Calculated properties

We ran DFT (PBE) on SnGeSb4Te8 (P2/m) and found that its DOS within ~0.4 eV of EF is 0.434 states/eV per atom.
When a Br_Se center (site 3 of 4) in VSSe (P3m1) (with 8.33% bromine) is calculated with PBE+D3(BJ), the DOS within ~0.4 eV of EF is 0.523 states/eV per atom, the spin polarization around the Fermi energy is -20.70 %, the total spin magnetic moment of the cell is 8.712 μB and the largest single-site spin moment (m_max) is 0.794 μB.
We ran DFT-LDA on Nb2VSn (Ama2) (remark: doubtful) and found that its DOS within ~0.4 eV of EF is 1.147 states/eV per atom.
When a Br_S center in pyrite copper disulfide (site fraction 1/16) is calculated with PW91, the DOS within ~0.4 eV of EF is 0.477 states/eV per atom.
When ZrSeTe (P-6m2) is calculated with DFT (PBE), the DOS within ~0.4 eV of EF is 0.525 states/eV per atom.
When a V_Hf^{0} center (6-fold site) in Hf2Mn (Fd-3m) (supercell of 24 atoms) is calculated with DFT (PBEsol), the DOS within ~0.4 eV of EF is 1.016 states/eV per atom.
We ran DFT (PBEsol) on a Nb_Zr^{0} center in ZrNbC2 (R-3m) (supercell of 28 atoms) and found that its DOS within ~0.4 eV of EF is 0.316 states/eV per atom.
We ran DFT (PBEsol) on Ca6Cu3Al19Sn2 (Cmm2) (pair arrangement: intermediate) and found that its DOS within ~0.4 eV of EF is 0.296 states/eV per atom and its E(pair) − E(isolated defects) is 0.013 eV.
When Bi5Si3 (Pm-3m) is calculated with MS2 (remark: doubtful), the DOS within ~0.4 eV of EF is 0.496 states/eV per atom.
When FePtNi6 (P4/mmm) is calculated with DFT-LDA, the DOS within ~0.4 eV of EF is 1.322 states/eV per atom, the spin polarization around the Fermi energy is -37.48 % and the largest single-site spin moment (m_max) is 2.696 μB.
When N substituting for C in CrCTe (Pmn21) (25% N) is calculated with PBE+rVV10L, the DOS within ~0.4 eV of EF is 0.435 states/eV per atom, the spin polarization around the Fermi energy is 54.59 %, the total spin magnetic moment of the cell is 9.777 μB and the largest single-site spin moment (m_max) is 2.656 μB.
When MoCu2Rh (P-6m2) is calculated with DFT (PBEsol), the DOS within ~0.4 eV of EF is 0.841 states/eV per atom.
When Li2Si (R-3m) is calculated with r2SCAN+D3(BJ), the DOS within ~0.4 eV of EF is 0.182 states/eV per atom.
We ran DFT (PBEsol) on a neutral Nb vacancy in NbSi2 (P3212) (27-atom cell) and found that its DOS within ~0.4 eV of EF is 0.325 states/eV per atom.
We ran DFT (PBEsol) on an Ir_Ni center in CoNiSi4 (R-3m) (site fraction 1/4) and found that its DOS within ~0.4 eV of EF is 0.228 states/eV per atom.
When a V_S^{0} center in NbMoSSe3 (P3m1) (supercell of 24 atoms) is calculated with GFN1-xTB (tight binding) (remark: doubtful: the average over energy may be far from the value at the Fermi level itself, and can even change the other way), the DOS within ~0.4 eV of EF is 0.672 states/eV per atom.